DFT results

Task: estimate the PBE0-D3(BJ)//ωB97X-D3(BJ) result for the reaction Ni(NH2)2(g) + e⁻ → Ni(NH2)⁺(g) + NH2(g) + 2e⁻ (remark: not checked against measurements).
Answer: thermochemical threshold energy at 0 K 10.83 eV